r²SCAN gives K2ReF8 in Pnma, no. 62 a d_NN(Re–F) of 1.91 Å and a d_NN(K–F) of 2.66 Å.
r²SCAN gives ZrNb3Ir6 in P2_1/m, no. 11 a d_NN(Nb–Ir) of 2.68 Å, a shortest Ir–Ir bond length of 2.70 Å and a d_NN(Zr–Ir) of 2.75 Å.
r²SCAN gives Ca2CdO2Cl2 in C2/m, no. 12 a d_NN(Cd–O) of 2.05 Å, a d_NN(Ca–O) of 2.25 Å and a d_NN(Ca–Cl) of 2.90 Å.
r²SCAN+rVV10 gives CsBeVSe3 in Cmcm a d_NN(Be–Se) of 2.23 Å, a d_NN(V–Se) of 2.58 Å and a d_NN(Cs–Se) of 3.55 Å.